Calculations on AlIn3NP2As (Pm) with SOGGA11 yield a cell volume per atom of 21.8 Å3/atom.
Calculations on HgZn2Se3 (No. 5) with HSE06 yield a calculated smallest valence-to-conduction band gap at the same k-point of 1.772 eV.